Simulation summary

DFT (r2SCAN) gives LiCaCuSi [Pmmn] an average volume per atom of 18 Å³ per atom. DFT (r2SCAN) predicts that CaLa4Te4 [I4/m] has an average volume per atom of 36 Å³ per atom. r2SCAN+rVV10 predicts that Ga3Te2Se [Cmcm] has an average volume per atom of 28 Å³ per atom. DFT (PBEsol) gives Ca4Cu3Ga [Amm2] an average volume per atom of 24 Å³ per atom.